Compound; Space group; Functional; Calculated direct band gap [eV]
N₂S₂SeY₄; C2/m; AM05; 1.465